Calculated properties

transition-state theory on r²SCAN+rVV10 run on clean (110) surface of tungsten, reaction HfCl4 → HfCl3* + Cl* at a full inhibitor layer of 3-hexyne (bound by hexyne → C6H9* + ½ H2; 3.4 per nm²), less one molecule per cell,, cell footprint 1.48 nm², gas pressure set to 10 Pa (remark: not checked against measurements; from a constrained structure, not a true saddle; the top may be a constrained point on the way into the layer; with estimated vibrations) finished: log10 of the net rate per site in s⁻¹, ignoring competing reactions (150 °C) = 3.8, log10 of the net rate per site in s⁻¹, ignoring competing reactions (250 °C) = 3.2, log10 of the net rate per site in s⁻¹, ignoring competing reactions (350 °C) = 2.2
transition-state theory on rev-vdW-DF2//r²SCAN+rVV10 run on amorphous Si3N4 with 4.3 NH2 and 4.3 NH per nm², reaction N-H* + MoCl5 → N-MoCl4* + HCl at a full inhibitor layer of butanoic acid (bound by nPrCOOH + NH2* → C4H7O2* + NH3; 4.3 per nm²), less one molecule per cell,, 1.16 nm² cell, gas at 10 Pa (remark: not checked against measurements; from a constrained structure, not a true saddle; its edge-sharing tetrahedra may be unusually reactive; one patch of a glass that a learned potential made; the separated products may be too high; the slab has a lower form; the true top may be higher; with estimated vibrations) finished: log10 of the net rate per site in s⁻¹, ignoring competing reactions (250 °C) = -7.0, log10 of the net rate per site in s⁻¹, ignoring competing reactions (400 °C) = -5.8, log10 of the net rate per site in s⁻¹, ignoring competing reactions (550 °C) = -5.0
transition-state theory on HSE06-D3(BJ)//r²SCAN+rVV10 run on a-SiO2 with a surface OH coverage of 4.1 per nm², reaction O-H* + Ru(acac)2(CO)2 → O-Ru(acac)(CO)2* + Hacac (Ru(acac)2(CO)2 = bis(acetylacetonato)dicarbonylruthenium) at a full inhibitor layer of (dimethylamino)trimethylsilane (bound by SiMe3(NMe2) + H* → SiC3H9* + C2H7N; 2.8 per nm²), less one molecule per cell,, cell footprint 1.45 nm², gas pressure set to 10 Pa (remark: not checked against measurements; crowded by its periodic images; from a constrained structure, not a true saddle; one patch of a glass that a learned potential made; the slab has a lower form; the top may be a constrained point on the way into the layer; with estimated vibrations) finished: log10 of the net rate per site in s⁻¹, ignoring competing reactions (150 °C) = -14.7, log10 of the net rate per site in s⁻¹, ignoring competing reactions (250 °C) = -12.7, log10 of the net rate per site in s⁻¹, ignoring competing reactions (350 °C) = -11.2
transition-state theory on optB88-vdW//r²SCAN+rVV10 run on OH-covered wurtzite CoO(0001) (5.7 bridging OH/nm²) as a model for the native oxide on Co, reaction [C6H6N]* + MoCl5 → Cl* + [C6H6N]MoCl4 at a full inhibitor layer of aniline (bound by aniline + OH* → C6H6N* + H2O; 3.6 per nm²), less one molecule per cell,, cell footprint 1.40 nm², gas pressure set to 10 Pa (remark: not checked against measurements; from a constrained structure, not a true saddle; its electronic state is in doubt; other bonds change too; the reference layer relaxed to a lower form; this method nearly closes the oxide's gap; with estimated vibrations) finished: log10 of the net rate per site in s⁻¹, ignoring competing reactions (400 °C) = 4.0, log10 of the net rate per site in s⁻¹, ignoring competing reactions (550 °C) = 4.0
transition-state theory on r²SCAN+rVV10 run on a-TiO2 with a surface OH coverage of 4.1 per nm², reaction O-H* + MoO2Cl2 → O-MoO2Cl* + HCl at a full inhibitor layer of trimethoxy(propyl)silane (bound by Si(nPr)(OMe)3 + H* → SiC5H13O2* + CH4O; 2.0 per nm²), cell footprint 1.46 nm², gas pressure set to 10 Pa (remark: not checked against measurements; from a constrained structure, not a true saddle; one patch of a glass that a learned potential made; the products lie above the transition state; with estimated vibrations) finished: log10 of the net rate per site in s⁻¹, ignoring competing reactions (250 °C) = 4.1, log10 of the net rate per site in s⁻¹, ignoring competing reactions (400 °C) = 3.8, log10 of the net rate per site in s⁻¹, ignoring competing reactions (550 °C) = 3.2
transition-state theory on rev-vdW-DF2//r²SCAN+rVV10 run on clean (0001) surface of ruthenium, reaction Ru(tmm)(CO)3 → C7H5O3Ru* + H* (by C-H scission; Ru(tmm)(CO)3 = tricarbonyl(trimethylenemethane)ruthenium) at a full inhibitor layer of HCOOH (bound by HCOOH → CHO2* + ½ H2; 7.6 per nm²), cell footprint 1.57 nm², gas pressure set to 10 Pa (remark: not checked against measurements; a higher saddle may lie on the way; an unconfirmed saddle; assumes that the H is carried off; the inhibitors move aside, over an unknown barrier; with estimated vibrations) finished: log10 of the net rate per site in s⁻¹, ignoring competing reactions (150 °C) = -32.7, log10 of the net rate per site in s⁻¹, ignoring competing reactions (250 °C) = -26.7, log10 of the net rate per site in s⁻¹, ignoring competing reactions (350 °C) = -22.6
transition-state theory on optB88-vdW//r²SCAN+rVV10 run on a-Al2O3 with a surface OH coverage of 7.2 per nm², reaction BCl3 → BCl2* + Cl*, cell footprint 1.11 nm², gas pressure set to 10 Pa (remark: r2SCAN+rVV10 missed its lab check on sticking probabilities; includes a surface proton's move; one patch of a glass that a learned potential made; other bonds change too; the product can fall back, so it assumes a further step that takes 1 s; the slab has a lower form) finished: log10 of the net rate per site in s⁻¹, ignoring competing reactions (150 °C) = -3.4, log10 of the net rate per site in s⁻¹, ignoring competing reactions (250 °C) = -2.7, log10 of the net rate per site in s⁻¹, ignoring competing reactions (350 °C) = -2.7, log10 of the net rate per site in s⁻¹, ignoring competing reactions (450 °C) = -3.9
transition-state theory on optB88-vdW//r²SCAN+rVV10 run on disordered RuO2 layer on Ru(0001), with 3.8 OH per nm² (a model of ruthenium's native oxide), reaction Ru(tmm)(CO)3 → Ru(tmm)(CO)2* + CO* (and then CO leaves to the gas; Ru(tmm)(CO)3 = tricarbonyl(trimethylenemethane)ruthenium), 1.57 nm² cell, gas at 10 Pa (remark: r2SCAN+rVV10 missed its lab check on sticking probabilities; an upper limit; includes a change of the surface's moments; its electronic state is in doubt; one patch of a glass that a learned potential made; the adsorbed molecule has a nearly broken bond) finished: log10 of the net rate per site in s⁻¹, ignoring competing reactions (150 °C) = -5.6, log10 of the net rate per site in s⁻¹, ignoring competing reactions (250 °C) = -4.5, log10 of the net rate per site in s⁻¹, ignoring competing reactions (350 °C) = -3.9, log10 of the net rate per site in s⁻¹, ignoring competing reactions (450 °C) = -3.5